With transition-state theory on optB88-vdW//r2SCAN+rVV10, we obtain for the reaction O-H* + MoO2Br2 → O-MoO2Br* + HBr on amorphous HfO2 surface with an OH density of 6.7 nm⁻² (lateral cell area 1.19 nm², under 10 Pa of gas) (remark: r2SCAN+rVV10 missed its lab check on sticking probabilities; one patch of a glass that a learned potential made; with estimated vibrations) a Arrhenius activation energy of the reaction from the adsorbed state (250 °C) of 0.85 eV, a log10 of the rate constant of the reaction from the adsorbed state in s⁻¹ (250 °C) of 4.9, a log10 of the reverse rate constant in s⁻¹ (250 °C) of 8.5 and a log10 of the reaction probability per collision (250 °C) of 0.0.